optB88-vdW//r2SCAN+rVV10 predicts that the reaction Mo(CO)6 → Mo(CO)5* + CO at a full inhibitor layer of benzotriazole (bound by benzotriazole + OH* → C6H4N3* + H2O; 2.1 per nm²) on a-SiO2 with a surface OH coverage of 4.1 per nm² (lateral cell area: 1.45 nm²) (remark: not checked against measurements; one patch of a glass that a learned potential made; the slab has a lower form) has an energy of the transition state with respect to the separated reactants of 0.50 eV, a transition-state energy relative to the adsorbed state of 1.43 eV, a change in transition-state energy due to the inhibitor (inhibited − uninhibited, most favorable site on each) of 0.36 eV, an E(adsorbed products) − E(separated reactants) of 0.08 eV and an overall reaction energy, separated reactants to separated products of 0.37 eV.